Calculated properties

crystal  symmetry  functional  result  measured
BaCuGa2Si  Imm2  r2SCAN  calculated E_gap 0.00 eV  -
Y4Pt3Cu intermetallic  Pm  r2SCAN  worst-axis resistivity scaling figure of merit ρ0 × λ 27.2 ×10⁻¹⁶ Ω m²  -
La2CuInS5  Pnma  r2SCAN  average volume of lanthanum atoms by Bader partitioning 20.3 Å^3; average volume of copper atoms by Bader partitioning 12.8 Å^3; average volume of indium atoms by Bader partitioning 15.4 Å^3; average volume of sulfur atoms by Bader partitioning 25.1 Å^3  -
Cu3Zn intermetallic  I4/mmm  r2SCAN  E_form -0.07 eV per atom  Cu3Zn (phase not stated): formation enthalpy = -30.1 kJ/mol (298 K)
ThRuAsN  P4/nmm  r2SCAN  average volume of thorium atoms by Bader partitioning 19.9 Å^3; average volume of ruthenium atoms by Bader partitioning 18.0 Å^3; average volume of arsenic atoms by Bader partitioning 20.4 Å^3; average volume of nitrogen atoms by Bader partitioning 13.7 Å^3  -
FeB  I41/amd  r2SCAN  iron 3d density of states at the Fermi energy per eV per iron atom 0.68; boron 2p density of states at the Fermi energy per eV per boron atom 0.13  -
GdOsB4 (gadolinium osmium boride)  Pbam  r2SCAN  occupation n_2p per B atom 2.4; barycentre of the filled part of the B 2p band referenced to the Fermi energy -5.04 eV  -
NaCrP2S6  P21/c  r2SCAN  electron effective mass along the b axis 5.5 m0; electron effective mass along a 22 m0  -
Ca2MgAg3Zn4 intermetallic  P-4m2  r2SCAN  unscreened Drude plasma energy 5.90 eV; smallest eigenvalue of the unscreened plasma frequency tensor 5.14 eV; ħω of the lowest plasmon 9.82 eV; Q_LSP (−ε′/ε″) at 633 nm 2.4; solar energy absorption of an opaque layer 18 %; visible light transmission (VLT) through a 10 nm film 41 %  -
YZr2In intermetallic  P4/mmm  r2SCAN  shortest Y–In bond length 3.23 Å; nearest-neighbour Zr–Zr distance 3.23 Å  -
C32H16CuF12N8Sb2  P-1  r2SCAN+rVV10  shortest C–H bond length 1.08 Å; shortest C–N bond length 1.32 Å; nearest-neighbour C–C distance 1.38 Å; shortest Sb–F bond length 1.88 Å; shortest Cu–N bond length 1.93 Å  -
C14H15BrO  P21  r2SCAN+rVV10  unsigned quadrupole coupling constant (QCC) of Br 552 MHz; maximum bromine nuclear quadrupole resonance (NQR) frequency 276 MHz  -